Relaxed structures from a DFT study of AlH2(N(CH3)2) adsorbed on Al-terminated Ni2Al3(10-11)

They can include metastable forms and reference structures, such as a clean host or a free molecule. Learned potentials proposed many of the starting structures, and made any amorphous part.

A slab (Al61C2H8NNi30), relaxed in rev-vdW-DF2 with the first 50 atoms held:
102
Lattice="11.7163 0 0 -5.5533 10.3166 0 0 0 25" pbc="T T F"
Al 5.361 1.13 6
Al 1.908 3.193 6
Al -1.546 5.256 6
Al 6.716 7.32 6
Al 3.262 9.383 6
Al 2.685 0.572 6.107
Al 8.154 1.882 6.054
Al -0.769 2.635 6.107
Al 4.7 3.946 6.054
Al 7.493 4.698 6.107
Al 1.246 6.009 6.054
Al 4.039 6.762 6.107
Al -2.208 8.072 6.054
Al 0.585 8.825 6.107
Al 6.055 10.136 6.054
Ni 9.837 0.777 7.418
Ni 6.383 2.841 7.418
Ni 2.929 4.904 7.418
Ni -0.524 6.967 7.418
Ni -3.978 9.031 7.418
Ni 7.162 0.221 7.528
Ni 3.708 2.284 7.528
Ni 0.254 4.348 7.528
Ni -3.2 6.411 7.528
Ni 5.063 8.474 7.528
Al 2.598 0.427 8.839
Al -0.856 2.49 8.839
Al 7.407 4.553 8.839
Al 3.953 6.617 8.839
Al 0.499 8.68 8.839
Al 5.391 1.179 8.892
Al 8.184 1.932 8.946
Al 1.937 3.243 8.892
Al 4.73 3.995 8.946
Al -1.517 5.306 8.892
Al 1.276 6.059 8.946
Al 6.746 7.369 8.892
Al -2.178 8.122 8.946
Al 3.292 9.433 8.892
Al 6.085 10.185 8.946
Ni 7.074 0.074 10.257
Ni 3.62 2.138 10.257
Ni 0.166 4.201 10.257
Ni -3.287 6.264 10.257
Ni 4.975 8.328 10.257
Ni 0.945 1.582 10.366
Ni 9.207 3.645 10.366
Ni 5.753 5.708 10.366
Ni 2.299 7.771 10.366
Ni -1.155 9.835 10.366
Al 8.099 1.802 11.645
Al 4.651 3.855 11.626
Al 1.192 5.927 11.646
Al 6.009 10.051 11.634
Al 2.602 0.434 11.697
Al -0.844 2.511 11.709
Al 7.436 4.603 11.745
Al 3.97 6.638 11.701
Al -2.268 7.974 11.694
Al 0.5 8.678 11.702
Al 5.409 1.209 11.77
Al 1.963 3.282 11.77
Al -1.482 5.357 11.762
Al 6.765 7.423 11.754
Al 3.315 9.475 11.767
Ni 0.827 1.405 13.187
Ni 6.416 2.898 13.242
Ni 9.096 3.48 13.206
Ni 5.644 5.508 13.157
Ni 2.225 7.595 13.173
Ni -1.251 9.67 13.192
Ni 9.892 0.851 13.258
Ni 2.975 4.998 13.252
Ni -0.519 7.062 13.319
Ni -3.892 9.101 13.286
Al 2.736 0.701 14.424
Al 8.007 1.617 14.425
Al 4.51 3.655 14.395
Al 1.102 5.792 14.411
Al 6.785 7.235 14.432
Al 0.663 8.894 14.428
Al 5.903 9.82 14.384
Al 5.366 1.105 14.48
Al -0.752 2.676 14.464
Al 1.845 3.217 14.477
Al -1.561 5.237 14.505
Al 4.13 6.825 14.454
Al 3.277 9.354 14.472
Al 7.423 4.637 14.551
Al -2.252 8.03 14.673
H -1.716 5.258 16.259
Al -3.228 6.063 16.591
N -2.361 7.86 16.655
H -0.387 7.096 16.885
H -4.22 8.878 16.878
H -2.782 9.85 17.317
C -1.066 7.811 17.371
C -3.227 8.838 17.352
H -0.588 8.808 17.37
H 8.06 5.729 18.098
H -1.213 7.498 18.419
H -3.358 8.55 18.41

A slab (Al61C2H8NNi30), relaxed in rev-vdW-DF2 with the first 50 atoms held:
102
Lattice="11.7163 0 0 -5.5533 10.3166 0 0 0 25" pbc="T T F"
Al 5.361 1.13 6
Al 1.908 3.193 6
Al -1.546 5.256 6
Al 6.716 7.32 6
Al 3.262 9.383 6
Al 2.685 0.572 6.107
Al 8.154 1.882 6.054
Al -0.769 2.635 6.107
Al 4.7 3.946 6.054
Al 7.493 4.698 6.107
Al 1.246 6.009 6.054
Al 4.039 6.762 6.107
Al -2.208 8.072 6.054
Al 0.585 8.825 6.107
Al 6.055 10.136 6.054
Ni 9.837 0.777 7.418
Ni 6.383 2.841 7.418
Ni 2.929 4.904 7.418
Ni -0.524 6.967 7.418
Ni -3.978 9.031 7.418
Ni 7.162 0.221 7.528
Ni 3.708 2.284 7.528
Ni 0.254 4.348 7.528
Ni -3.2 6.411 7.528
Ni 5.063 8.474 7.528
Al 2.598 0.427 8.839
Al -0.856 2.49 8.839
Al 7.407 4.553 8.839
Al 3.953 6.617 8.839
Al 0.499 8.68 8.839
Al 5.391 1.179 8.892
Al 8.184 1.932 8.946
Al 1.937 3.243 8.892
Al 4.73 3.995 8.946
Al -1.517 5.306 8.892
Al 1.276 6.059 8.946
Al 6.746 7.369 8.892
Al -2.178 8.122 8.946
Al 3.292 9.433 8.892
Al 6.085 10.185 8.946
Ni 7.074 0.074 10.257
Ni 3.62 2.138 10.257
Ni 0.166 4.201 10.257
Ni -3.287 6.264 10.257
Ni 4.975 8.328 10.257
Ni 0.945 1.582 10.366
Ni 9.207 3.645 10.366
Ni 5.753 5.708 10.366
Ni 2.299 7.771 10.366
Ni -1.155 9.835 10.366
Al 8.102 1.797 11.633
Al 4.639 3.878 11.644
Al 6.024 10.051 11.642
Al 2.612 0.45 11.721
Al 5.407 1.234 11.749
Al -0.837 2.518 11.71
Al 7.428 4.593 11.72
Al -1.477 5.367 11.703
Al 1.181 5.919 11.705
Al 3.952 6.632 11.711
Al -2.256 7.973 11.691
Al 0.526 8.714 11.747
Al 1.967 3.288 11.776
Al 6.766 7.417 11.774
Al 3.333 9.469 11.754
Ni 0.829 1.401 13.197
Ni 6.414 2.947 13.247
Ni 9.079 3.44 13.177
Ni 5.656 5.527 13.187
Ni -0.467 7.053 13.239
Ni 2.199 7.592 13.213
Ni -1.259 9.678 13.169
Ni 9.912 0.861 13.252
Ni 2.919 5.036 13.34
Ni -3.869 9.086 13.322
Al -1.587 5.269 14.323
Al 5.321 1.152 14.436
Al 7.958 1.568 14.384
Al 4.5 3.695 14.405
Al 4.146 6.872 14.429
Al 3.277 9.375 14.436
Al 5.91 9.816 14.401
Al 2.718 0.674 14.471
Al -0.761 2.708 14.464
Al 1.812 3.243 14.463
Al 7.523 4.706 14.499
Al 6.841 7.244 14.468
Al 0.641 8.942 14.542
Al 1.082 5.938 14.74
Al -2.18 7.947 14.672
H -1.822 7.895 16.382
N 0.855 6.262 16.724
Al -0.078 8.031 16.794
H 2.708 7.302 16.93
H -0.873 5.05 17.033
H 2.781 5.561 17.345
C 2.159 6.472 17.405
H 0.659 4.265 17.487
C 0.115 5.226 17.485
H -0.153 8.386 18.357
H -0.03 5.559 18.527
H 2.009 6.722 18.469

A slab (Al61C2H8NNi30), relaxed in rev-vdW-DF2 with the first 50 atoms held:
102
Lattice="11.7163 0 0 -5.5533 10.3166 0 0 0 25" pbc="T T F"
Al 5.361 1.13 6
Al 1.908 3.193 6
Al -1.546 5.256 6
Al 6.716 7.32 6
Al 3.262 9.383 6
Al 2.685 0.572 6.107
Al 8.154 1.882 6.054
Al -0.769 2.635 6.107
Al 4.7 3.946 6.054
Al 7.493 4.698 6.107
Al 1.246 6.009 6.054
Al 4.039 6.762 6.107
Al -2.208 8.072 6.054
Al 0.585 8.825 6.107
Al 6.055 10.136 6.054
Ni 9.837 0.777 7.418
Ni 6.383 2.841 7.418
Ni 2.929 4.904 7.418
Ni -0.524 6.967 7.418
Ni -3.978 9.031 7.418
Ni 7.162 0.221 7.528
Ni 3.708 2.284 7.528
Ni 0.254 4.348 7.528
Ni -3.2 6.411 7.528
Ni 5.063 8.474 7.528
Al 2.598 0.427 8.839
Al -0.856 2.49 8.839
Al 7.407 4.553 8.839
Al 3.953 6.617 8.839
Al 0.499 8.68 8.839
Al 5.391 1.179 8.892
Al 8.184 1.932 8.946
Al 1.937 3.243 8.892
Al 4.73 3.995 8.946
Al -1.517 5.306 8.892
Al 1.276 6.059 8.946
Al 6.746 7.369 8.892
Al -2.178 8.122 8.946
Al 3.292 9.433 8.892
Al 6.085 10.185 8.946
Ni 7.074 0.074 10.257
Ni 3.62 2.138 10.257
Ni 0.166 4.201 10.257
Ni -3.287 6.264 10.257
Ni 4.975 8.328 10.257
Ni 0.945 1.582 10.366
Ni 9.207 3.645 10.366
Ni 5.753 5.708 10.366
Ni 2.299 7.771 10.366
Ni -1.155 9.835 10.366
Al 4.65 3.854 11.644
Al 1.2 5.928 11.628
Al 2.6 0.464 11.723
Al 8.103 1.801 11.669
Al -0.865 2.466 11.711
Al 7.448 4.593 11.737
Al 3.959 6.639 11.695
Al -2.267 7.988 11.653
Al 0.519 8.7 11.702
Al 3.326 9.496 11.742
Al 5.993 10.049 11.71
Al 5.413 1.222 11.752
Al 1.963 3.286 11.756
Al -1.485 5.352 11.751
Al 6.771 7.417 11.752
Ni 5.664 5.538 13.136
Ni -1.248 9.678 13.14
Ni 6.414 2.919 13.231
Ni 9.094 3.45 13.228
Ni 2.164 7.543 13.205
Ni 0.827 1.388 13.255
Ni 3.001 5.003 13.258
Ni -0.475 7.082 13.26
Ni -3.944 9.106 13.275
Ni 9.918 0.894 13.456
Al 5.244 1.169 14.448
Al -0.544 3.029 14.384
Al 2.085 3.112 14.43
Al -1.739 5.384 14.424
Al 0.979 5.578 14.35
Al 4.148 6.864 14.421
Al 6.813 7.215 14.436
Al 0.639 8.963 14.444
Al 3.234 9.318 14.373
Al 2.703 0.557 14.486
Al 7.848 1.59 14.496
Al 4.622 3.793 14.46
Al 7.457 4.656 14.54
Al -2.3 7.947 14.466
Al 5.961 9.759 14.642
Al 9.995 1.248 15.877
H -0.868 2.683 16.13
H 8.428 1.71 16.336
N 5.646 10.278 16.654
H 1.092 1.349 16.814
H 4.129 8.828 17.027
C 0.657 0.507 17.369
C 5.048 9.214 17.491
H -4.122 10.042 17.48
H 5.749 8.369 17.604
H 0.376 0.86 18.377
H 4.801 9.609 18.492

A slab (Al61C2H8NNi30), relaxed in rev-vdW-DF2 with the first 50 atoms held:
102
Lattice="11.7163 0 0 -5.5533 10.3166 0 0 0 25" pbc="T T F"
Al 5.361 1.13 6
Al 1.908 3.193 6
Al -1.546 5.256 6
Al 6.716 7.32 6
Al 3.262 9.383 6
Al 2.685 0.572 6.107
Al 8.154 1.882 6.054
Al -0.769 2.635 6.107
Al 4.7 3.946 6.054
Al 7.493 4.698 6.107
Al 1.246 6.009 6.054
Al 4.039 6.762 6.107
Al -2.208 8.072 6.054
Al 0.585 8.825 6.107
Al 6.055 10.136 6.054
Ni 9.837 0.777 7.418
Ni 6.383 2.841 7.418
Ni 2.929 4.904 7.418
Ni -0.524 6.967 7.418
Ni -3.978 9.031 7.418
Ni 7.162 0.221 7.528
Ni 3.708 2.284 7.528
Ni 0.254 4.348 7.528
Ni -3.2 6.411 7.528
Ni 5.063 8.474 7.528
Al 2.598 0.427 8.839
Al -0.856 2.49 8.839
Al 7.407 4.553 8.839
Al 3.953 6.617 8.839
Al 0.499 8.68 8.839
Al 5.391 1.179 8.892
Al 8.184 1.932 8.946
Al 1.937 3.243 8.892
Al 4.73 3.995 8.946
Al -1.517 5.306 8.892
Al 1.276 6.059 8.946
Al 6.746 7.369 8.892
Al -2.178 8.122 8.946
Al 3.292 9.433 8.892
Al 6.085 10.185 8.946
Ni 7.074 0.074 10.257
Ni 3.62 2.138 10.257
Ni 0.166 4.201 10.257
Ni -3.287 6.264 10.257
Ni 4.975 8.328 10.257
Ni 0.945 1.582 10.366
Ni 9.207 3.645 10.366
Ni 5.753 5.708 10.366
Ni 2.299 7.771 10.366
Ni -1.155 9.835 10.366
Al 4.676 3.861 11.645
Al 1.218 5.923 11.636
Al -2.275 8 11.648
Al 5.992 10.083 11.642
Al 2.595 0.465 11.72
Al 5.41 1.227 11.743
Al 8.101 1.792 11.656
Al -1.469 5.374 11.691
Al 3.977 6.63 11.713
Al 0.522 8.715 11.707
Al -0.825 2.533 11.764
Al 1.984 3.28 11.762
Al 7.455 4.621 11.794
Al 6.749 7.435 11.756
Al 3.324 9.472 11.763
Ni 6.432 2.9 13.226
Ni 9.098 3.438 13.175
Ni -0.469 7.079 13.22
Ni 2.187 7.569 13.198
Ni -1.271 9.662 13.176
Ni 9.866 0.87 13.29
Ni 0.787 1.398 13.295
Ni 2.99 4.993 13.265
Ni 5.667 5.505 13.251
Ni -3.932 9.123 13.253
Al -1.648 5.302 14.317
Al 5.349 1.107 14.423
Al 1.87 3.194 14.444
Al 4.538 3.652 14.418
Al 1.03 5.703 14.387
Al 4.125 6.869 14.443
Al 6.823 7.226 14.441
Al -2.328 7.865 14.444
Al 3.207 9.371 14.446
Al 5.838 9.764 14.377
Al 2.721 0.649 14.467
Al 7.981 1.645 14.533
Al 0.617 8.892 14.466
Al -0.832 2.679 14.673
Al 7.472 4.584 14.72
H 8.031 1.783 16.25
N -1.238 2.795 16.651
H 10.069 0.707 16.831
Al 8.553 3.355 16.778
H -0.569 4.796 16.991
H 0.009 1.191 17.317
C 10.659 1.486 17.332
H 0.642 3.546 17.364
C -0.436 3.787 17.411
H 10.333 1.549 18.385
H 8.29 3.399 18.362
H -0.752 3.797 18.468

A slab (Al61C2H8NNi30), relaxed in rev-vdW-DF2 with the first 50 atoms held:
102
Lattice="11.7163 0 0 -5.5533 10.3166 0 0 0 25" pbc="T T F"
Al 5.361 1.13 6
Al 1.908 3.193 6
Al -1.546 5.256 6
Al 6.716 7.32 6
Al 3.262 9.383 6
Al 2.685 0.572 6.107
Al 8.154 1.882 6.054
Al -0.769 2.635 6.107
Al 4.7 3.946 6.054
Al 7.493 4.698 6.107
Al 1.246 6.009 6.054
Al 4.039 6.762 6.107
Al -2.208 8.072 6.054
Al 0.585 8.825 6.107
Al 6.055 10.136 6.054
Ni 9.837 0.777 7.418
Ni 6.383 2.841 7.418
Ni 2.929 4.904 7.418
Ni -0.524 6.967 7.418
Ni -3.978 9.031 7.418
Ni 7.162 0.221 7.528
Ni 3.708 2.284 7.528
Ni 0.254 4.348 7.528
Ni -3.2 6.411 7.528
Ni 5.063 8.474 7.528
Al 2.598 0.427 8.839
Al -0.856 2.49 8.839
Al 7.407 4.553 8.839
Al 3.953 6.617 8.839
Al 0.499 8.68 8.839
Al 5.391 1.179 8.892
Al 8.184 1.932 8.946
Al 1.937 3.243 8.892
Al 4.73 3.995 8.946
Al -1.517 5.306 8.892
Al 1.276 6.059 8.946
Al 6.746 7.369 8.892
Al -2.178 8.122 8.946
Al 3.292 9.433 8.892
Al 6.085 10.185 8.946
Ni 7.074 0.074 10.257
Ni 3.62 2.138 10.257
Ni 0.166 4.201 10.257
Ni -3.287 6.264 10.257
Ni 4.975 8.328 10.257
Ni 0.945 1.582 10.366
Ni 9.207 3.645 10.366
Ni 5.753 5.708 10.366
Ni 2.299 7.771 10.366
Ni -1.155 9.835 10.366
Al 8.106 1.812 11.647
Al 4.653 3.852 11.633
Al 1.182 5.932 11.638
Al 6.004 10.046 11.639
Al 2.614 0.447 11.703
Al -0.853 2.504 11.7
Al 7.44 4.598 11.747
Al 3.967 6.644 11.702
Al 6.77 7.42 11.74
Al -2.255 7.968 11.673
Al 0.502 8.68 11.713
Al 5.418 1.212 11.765
Al 1.958 3.288 11.764
Al -1.494 5.334 11.822
Al 3.312 9.478 11.766
Ni 5.644 5.524 13.14
Ni 0.846 1.403 13.158
Ni 6.423 2.908 13.25
Ni 2.988 4.982 13.24
Ni 2.212 7.592 13.178
Ni -3.918 9.11 13.238
Ni -1.257 9.667 13.184
Ni 9.888 0.852 13.265
Ni 9.101 3.484 13.265
Ni -0.512 7.039 13.331
Al 7.977 1.578 14.41
Al -0.701 2.675 14.422
Al 4.553 3.708 14.426
Al 1.113 5.75 14.382
Al 6.706 7.296 14.412
Al 5.929 9.879 14.416
Al 2.7 0.622 14.476
Al 5.324 1.122 14.472
Al 1.904 3.175 14.47
Al 7.433 4.704 14.547
Al 4.091 6.793 14.464
Al 0.645 8.894 14.453
Al 3.293 9.334 14.468
Al -2.309 7.973 14.56
Al -1.519 5.22 14.656
H -2.44 7.886 16.283
Al -3.367 6.374 16.563
N -1.713 5.324 16.689
H 8.911 3.508 16.882
H -0.385 6.971 16.923
H -1.069 3.385 17.308
C -1.964 4.034 17.362
H 0.305 5.381 17.374
C -0.609 6.004 17.396
H 7.696 6.607 18.006
H -2.215 4.192 18.426
H -0.878 6.187 18.452
